First-principles data

Ga8P3As4Sb (#6)
functional: B3PW91
calculated band gap: 1.5 eV

beta1-Cu3Al
functional: BLYP
volume: 13 Å³/atom